DFT results

## gaseous GaC10H17N2, the monomer of Ga2(C9H14N2)2(Me)2 (C9H14N2 has SMILES CC(C)(C)[N-]Cc1ccc[n-]1), from the crystal with space group C2/c, 4 formula units per primitive cell, hypothetical packing copied from the Al analogue
rev-vdW-DF2 results
dipole moment: 3.81 D

## gaseous Y(NHMe)3, name: tris(methylamido)yttrium
ωB97M-V without VV10//ωB97X-D3(BJ) results
dipole moment: 0.57 D

## gaseous La(vinyl)3, name: trivinyllanthanum
ωB97M-V without VV10//ωB97X-D3(BJ) results
dipole moment: 2.30 D

## gaseous Sc(NH2)(OiPr)2, name: amidodiisopropoxoscandium
ωB97M-V without VV10//ωB97X-D3(BJ) results
dipole moment: 0.83 D

## gaseous RhO(acac)(cod), acac: acetylacetonate, cod: 1,5-cyclooctadiene
ωB97X-D3(BJ) results
dipole moment: 3.78 D

## gaseous Pt(NH2)2(cod), cod: 1,5-cyclooctadiene
ωB97X-D3(BJ) results
dipole moment: 4.10 D

## gaseous Co(Me-amd)(CH3), Me-amd: N,N'-dimethylacetamidinate
ωB97X-D3(BJ) results
dipole moment: 3.55 D

## gaseous PdCp2, name: bis(cyclopentadienyl)palladium
ωB97M-V without VV10//ωB97X-D3(BJ) results
remark: a ground state's spin is unsure
dipole moment: 0.00 D

## gaseous IrH(acac)Br(CO)2, acac: acetylacetonate
ωB97X-D3(BJ) results
dipole moment: 4.32 D

## gaseous Sb(N(CH3)2)2Cl
ωB97X-D3(BJ) results
dipole moment: 2.34 D

## gaseous triplet Cu(SiH2Cl)Cl2
ωB97X-D3(BJ) results
remark: a species has a lower, rearranged form; a species is a high-lying triplet, not what would really form
dipole moment: 1.87 D

## gaseous In(C13H25N2)(C4H9)2 (C13H25N2 has SMILES CC(=CC(C)=NC(C)(C)C)[N-]C(C)(C)C, C4H9 has SMILES [CH2-]C(C)C), from the crystal with space group P21/c, 4 formula units per primitive cell, hypothetical packing copied from the Al analogue
rev-vdW-DF2 results
dipole moment: 1.42 D
mean In-N bond length: 2.238 Å
mean In-C bond length: 2.208 Å